{"compound": "fluorinated (001)-oriented m-HfO2 slab with 7.6 bridge-bonded F atoms per nm²", "system": "surface Hf atom (bonded to 3 O and 2 F, and to F of the adsorbate; 1.2 Å below the adsorbate-free surface's top heavy atom) beside reacted NF3 (split into NO (with O from the slab, with no bond to the surface) and 3 × F (on Hf)), coverage 0.95 per nm²", "method": "r2SCAN ΔSCF on r2SCAN+rVV10 geometries", "remark": "its lab check passed, but had no case like this; one of several forms of this termination; the surface is metastable, as it has a lower form; other products may be lower; less sure for a transition metal in a compound", "Hf 4f7/2 binding energy shift relative to the substrate peak [eV]": 1.01, "Hf 4f7/2 initial-state shift vs. the substrate line [eV]": 0.60, "final-state contribution to the Hf 4f7/2 core-level shift relative to the substrate peak [eV]": 0.41}
{"compound": "decomposition of surface-bound HCHO to surface-bound HCO and H on Rh(111) with 3.0 coadsorbed CH2CHCH2 per nm²", "system": "1.01 nm² cell", "method": "RPBE//rev-vdW-DF2", "activation energy from the adsorbed reactant [eV]": 0.12, "reverse barrier height, E_b,rev, from products at infinite separation on the surface [eV]": 0.63, "ΔE_TS relative to the clean surface (gas-phase reference for both) [eV]": 0.29}
{"compound": "interstitial hydrogen in amorphous InGaZnO4 quenched at 270 K/ps", "system": "168-atom sample no. 8", "method": "HISS + transition-state theory with r2SCAN prefactors", "remark": "a learned potential made the glass; the activation energy is too high, to judge by measurements", "E_a of defect diffusion in charge state +1, 100–400 °C [eV]": 0.98, "log10 D_0 (cm²/s), q = +1, 100–400 °C": -2.2}
{"compound": "low quartz (silicon(IV) oxide)", "system": "Mg–Li complex (Mg_Si–Li_i), net spin 1 μB at charge 0 and 0 μB at charge -1", "method": "HISS", "mass-weighted atomic displacement between the relaxed 0 and -1 charge states [amu^½ Å]": 2.16, "largest atom displacement on changing charge state, 0/-1 [Å]": 0.19}